[HSE06] CdZn5S5Te (space group P3m1), neutral Zn vacancy (site 1 of 5), 36-atom cell: computed maximum gap around the Fermi energy = 2.036 eV, computed energy gap between occupied and unoccupied states = 0.000 eV